DFT results

## tetragonal GeO<sub>2</sub>, Cr substitutional on Ge (Cr<sub>Ge</sub>), charge +1, spin 1/2, about D2h symmetry, nucleus: O with 1 Cr at 1.84 Å and 2 Ge at 1.90 to 1.96 Å, 1.84 Å from the atom with the most spin, mean of 4 alike
DD-PBE0 on HSE06 geometries results
Fermi contact hyperfine coupling a<sub>iso</sub> of ¹⁷O: 9.19 MHz
anisotropic part b of the ¹⁷O hyperfine interaction (A∥ = a<sub>iso</sub> + 2b): 11.0 MHz
¹⁷O quadrupole coupling constant: 3.62 MHz
net unpaired spin inside the atomic Voronoi polyhedron: -0.059 electrons

## ZrSiO4 in I41/amd, La on Zr's site, charge +1, spin 1, about C1 symmetry, nucleus: O with 1 Si at 1.68 Å, 1 Zr at 2.23 Å and 1 La at 2.60 Å, 5.15 Å from the atom with the most spin
HSE06 results
remark: the defect's images may have set the spin's place
Fermi contact hyperfine coupling a<sub>iso</sub> of ¹⁷O: -29.2 MHz
anisotropic part b of the ¹⁷O hyperfine interaction (A∥ = a<sub>iso</sub> + 2b): -41.9 MHz
¹⁷O quadrupole coupling constant: -8.76 MHz
η: 0.82
net unpaired spin inside the atomic Voronoi polyhedron: 0.527 electrons
PAW-sphere s spin population of the atom: 0.011 electrons

## ordered Hf<sub>0.5</sub>Zr<sub>0.5</sub>O<sub>2</sub> in Pc, N–N complex (N<sub>O</sub>–N<sub>O</sub>), polar orthorhombic phase, Hf and Zr in alternate (001) planes, charge -1, spin 1/2, on the O site with 2 Hf and 1 Zr at a mean 2.11 Å and the O site with 2 Hf and 2 Zr at a mean 2.19 Å, about C1 symmetry, nucleus: O with 2 Hf at 2.04 to 2.16 Å and 1 Zr at 2.15 Å, 2.68 Å from the atom with the most spin
HSE06 results
remark: this charge is never the stable one
Fermi contact hyperfine coupling a<sub>iso</sub> of ¹⁷O: -14.2 MHz
anisotropic part b of the ¹⁷O hyperfine interaction (A∥ = a<sub>iso</sub> + 2b): -7.07 MHz
¹⁷O quadrupole coupling constant: 1.71 MHz
η: 0.41
net unpaired spin inside the atomic Voronoi polyhedron: 0.041 electrons
PAW-sphere s spin population of the atom: 0.002 electrons

## monoclinic ZrO<sub>2</sub>, Al–F complex (Al<sub>Zr</sub>–F<sub>i</sub>), charge -1, spin 1/2, about C1 symmetry, nucleus: O with 3 Zr at 2.05 to 2.11 Å, 4.6 Å from the atom with the most spin
DD-PBE0 on HSE06 geometries results
remark: this charge is never the stable one
Fermi contact hyperfine coupling a<sub>iso</sub> of ¹⁷O: -4.31 MHz
anisotropic part b of the ¹⁷O hyperfine interaction (A∥ = a<sub>iso</sub> + 2b): -3.13 MHz
¹⁷O quadrupole coupling constant: -0.79 MHz
net unpaired spin inside the atomic Voronoi polyhedron: 0.018 electrons

## monoclinic HfO2 in P21/c, Ca on Hf's site next to a vacancy of O, charge +1, spin 1/2, on the O site with 3 Hf at a mean 2.08 Å, about C1 symmetry, nucleus: O with 4 Hf at 2.14 to 2.24 Å, 2.71 Å from the atom with the most spin
r2SCAN on HSE06 geometries results
remark: this charge is never the stable one; in a test radical the isotropic part was over 25% off the all-electron value
Fermi contact hyperfine coupling a<sub>iso</sub> of ¹⁷O: -4.23 MHz
anisotropic part b of the ¹⁷O hyperfine interaction (A∥ = a<sub>iso</sub> + 2b): -4.23 MHz

## beta-Ga<sub>2</sub>O<sub>3</sub> in C2/m, Be–Sn complex (Be<sub>Ga</sub>–Sn<sub>Ga</sub>), charge +1, spin 1/2, on the Ga site with 4 O at a mean 1.84 Å and the Ga site with 6 O at a mean 2.00 Å, about Cs symmetry, nucleus: O with 1 Be at 1.59 Å and 2 Ga at 1.83 to 1.94 Å, 2.68 Å from the atom with the most spin, mean of 2 alike
PBEsol on HSE06 geometries results
Fermi contact hyperfine coupling a<sub>iso</sub> of ¹⁷O: -4.25 MHz
anisotropic part b of the ¹⁷O hyperfine interaction (A∥ = a<sub>iso</sub> + 2b): -12.8 MHz
¹⁷O quadrupole coupling constant: 4.34 MHz
net unpaired spin inside the atomic Voronoi polyhedron: 0.082 electrons

## alpha-Al<sub>2</sub>O<sub>3</sub> in R-3c, F–Zn complex (F<sub>O</sub>–Zn<sub>Al</sub>), charge -1, spin 1/2, about C1 symmetry, nucleus: O with 4 Al at 1.86 to 1.98 Å, 3.17 Å from the atom with the most spin
HSE06 results
remark: this charge is never the stable one
Fermi contact hyperfine coupling a<sub>iso</sub> of ¹⁷O: -99.4 MHz
anisotropic part b of the ¹⁷O hyperfine interaction (A∥ = a<sub>iso</sub> + 2b): -5.73 MHz
¹⁷O quadrupole coupling constant: 2.28 MHz
η: 0.43
net unpaired spin inside the atomic Voronoi polyhedron: 0.071 electrons
PAW-sphere s spin population of the atom: 0.010 electrons

## anatase (TiO<sub>2</sub>), Ni substitutional on Ti (Ni<sub>Ti</sub>), charge -1, spin 1/2, about D2d symmetry, nucleus: O with 2 Ti at 1.86 to 1.93 Å and 1 Ni at 1.98 Å, 1.98 Å from the atom with the most spin, mean of 4 alike
r2SCAN on HSE06 geometries results
remark: in a test radical the isotropic part was over 25% off the all-electron value
Fermi contact hyperfine coupling a<sub>iso</sub> of ¹⁷O: -44.2 MHz
anisotropic part b of the ¹⁷O hyperfine interaction (A∥ = a<sub>iso</sub> + 2b): -5.97 MHz

## Si2N2O in Cmc21, Cr on Si's site, charge -2, spin 2, about C1 symmetry, nucleus: O with 1 Si at 1.58 Å and 1 Cr at 1.90 Å, 1.9 Å from the atom with the most spin
PBEsol on HSE06 geometries results
Fermi contact hyperfine coupling a<sub>iso</sub> of ¹⁷O: 2.10 MHz
anisotropic part b of the ¹⁷O hyperfine interaction (A∥ = a<sub>iso</sub> + 2b): 1.70 MHz
¹⁷O quadrupole coupling constant: -2.10 MHz
net unpaired spin inside the atomic Voronoi polyhedron: 0.087 electrons

## low quartz (SiO<sub>2</sub>), Hf–N complex (Hf<sub>Si</sub>–N<sub>O</sub>), charge +2, spin 1/2, about C1 symmetry, nucleus: O with 2 Si at 1.58 to 1.61 Å, 3.46 Å from the atom with the most spin
PBEsol on HSE06 geometries results
Fermi contact hyperfine coupling a<sub>iso</sub> of ¹⁷O: -1.27 MHz
anisotropic part b of the ¹⁷O hyperfine interaction (A∥ = a<sub>iso</sub> + 2b): -3.81 MHz
¹⁷O quadrupole coupling constant: -4.86 MHz
net unpaired spin inside the atomic Voronoi polyhedron: 0.021 electrons

## zincite (ZnO), substitutional technetium on the zinc site, charge +2, spin 1/2, about Cs symmetry, nucleus: O with 3 Zn at 1.95 to 1.97 Å and 1 Tc at 2.15 Å, 2.15 Å from the atom with the most spin
DD-PBE0 on HSE06 geometries results
remark: the ground state is unsure; rough, as it's sensitive to the k-mesh
Fermi contact hyperfine coupling a<sub>iso</sub> of ¹⁷O: 1.92 MHz
anisotropic part b of the ¹⁷O hyperfine interaction (A∥ = a<sub>iso</sub> + 2b): -1.90 MHz

## hafnon (HfSiO<sub>4</sub>), Co substitutional on Hf (Co<sub>Hf</sub>), charge +1, spin 3, about C1 symmetry, nucleus: O with 1 Si at 1.62 Å, 1 Co at 2.03 Å and 1 Hf at 2.11 Å, 2.03 Å from the atom with the most spin
PBEsol on HSE06 geometries results
remark: a lower, rearranged state exists; the ground state is unsure
Fermi contact hyperfine coupling a<sub>iso</sub> of ¹⁷O: -8.51 MHz
anisotropic part b of the ¹⁷O hyperfine interaction (A∥ = a<sub>iso</sub> + 2b): -4.54 MHz
¹⁷O quadrupole coupling constant: 3.34 MHz
net unpaired spin inside the atomic Voronoi polyhedron: 0.200 electrons

## tetragonal SrTiO3 in I4/mcm, Ni on Ti's site, charge -1, spin 1/2, about C1 symmetry, nucleus: O with 1 Ni at 1.90 Å, 1 Ti at 1.99 Å and 4 Sr at 2.65 to 2.77 Å, 1.9 Å from the atom with the most spin
HSE06 results
remark: some of the distortion may be the host's own
Fermi contact hyperfine coupling a<sub>iso</sub> of ¹⁷O: -8.98 MHz
anisotropic part b of the ¹⁷O hyperfine interaction (A∥ = a<sub>iso</sub> + 2b): 3.95 MHz
¹⁷O quadrupole coupling constant: -6.28 MHz
η: 0.03
net unpaired spin inside the atomic Voronoi polyhedron: -0.033 electrons
PAW-sphere s spin population of the atom: 0.001 electrons

## cubic In<sub>2</sub>O<sub>3</sub>, N–Ti complex (N<sub>O</sub>–Ti<sub>In</sub>), charge +3, spin 1/2, on the In site with 6 O at a mean 2.19 Å, about C1 symmetry, nucleus: O with 1 N at 1.34 Å and 1 Ti at 1.98 Å, 1.34 Å from the atom with the most spin
PBEsol on HSE06 geometries results
Fermi contact hyperfine coupling a<sub>iso</sub> of ¹⁷O: -11.2 MHz
anisotropic part b of the ¹⁷O hyperfine interaction (A∥ = a<sub>iso</sub> + 2b): -44.4 MHz
¹⁷O quadrupole coupling constant: -8.70 MHz
net unpaired spin inside the atomic Voronoi polyhedron: 0.269 electrons

## B1 MgO, Cd substitutional on Mg (Cd<sub>Mg</sub>), charge +1, spin 1/2, about D2h symmetry, nucleus: O with 5 Mg at 2.12 to 2.16 Å and 1 Cd at 2.14 Å, with the most spin, mean of 2 alike
DD-PBE0 on HSE06 geometries results
Fermi contact hyperfine coupling a<sub>iso</sub> of ¹⁷O: -31.8 MHz
anisotropic part b of the ¹⁷O hyperfine interaction (A∥ = a<sub>iso</sub> + 2b): -39.5 MHz
¹⁷O quadrupole coupling constant: -6.09 MHz
net unpaired spin inside the atomic Voronoi polyhedron: 0.236 electrons

## hexagonal La<sub>2</sub>O<sub>3</sub>, Si–O complex (Si<sub>La</sub>–O<sub>i</sub>), charge +2, spin 1/2, about Cs symmetry, nucleus: O with 4 La at 2.34 to 2.41 Å and 1 O at 2.58 Å, 2.58 Å from the atom with the most spin
r2SCAN on HSE06 geometries results
remark: in a test radical the isotropic part was over 25% off the all-electron value
Fermi contact hyperfine coupling a<sub>iso</sub> of ¹⁷O: -8.36 MHz
anisotropic part b of the ¹⁷O hyperfine interaction (A∥ = a<sub>iso</sub> + 2b): -7.65 MHz